formula & symmetry & functional & ΔE$_{f}$ [eV atom⁻¹] \\
\hline
CaSc$_{4}$B$_{4}$ON$_{2}$ & P3m1, No. 156 & DFT-r2SCAN & -1.66 \\